formula, space group, system, theory, off-centre displacement of the La atom at charge +1 [angstrom]
t-HfO2, -, substitutional La impurity at the Hf site, DFT (r2SCAN), 0.09
HfZrO4, "P-1, No. 2", "substitutional La impurity at the Hf site, an ordered alloy", hybrid DFT (HSE06), 0.28